Task: estimate the HSE06 ΔSCF on r2SCAN geometries result for titanium replacing gallium in wurtzite GaN (charge +1, atom: N with 1 Ti at 1.93 Å and 3 Ga at 1.99 Å, 1.9 Å from the defect) (remark: such values missed their lab check).
Answer: ΔBE(N 1s) vs. defect-free bulk 0.54 eV

Task: estimate the ωB97M-V/C-PCM//B3LYP-D4 result for HF₂⁻-mediated Si–N bond breaking in the Si(NH₂)F₂-NH₂ cluster model of silicon nitride in water (associative attack at 1 molar etchant, with 3 more water molecules included explicitly) (remark: this method missed its lab check; the change with temperature is unreliable; ωB97M-V's Si-N barriers are far below those from measured etch rates).
Answer: lg(k/s⁻¹) per bond from Eyring theory at 80 °C and c(etchant) = 1 mol/L 4.7